DFT results

At the ωB97M-V//ωB97X-D3(BJ) level, the gas-phase dissociation Ir(MeCp)(C4H6)⁺ → Ir(MeCp)⁺ + 1,3-C4H6 (ligand: butadiene) (remark: not checked against measurements) shows an E_diss at 0 K of 4.17 eV.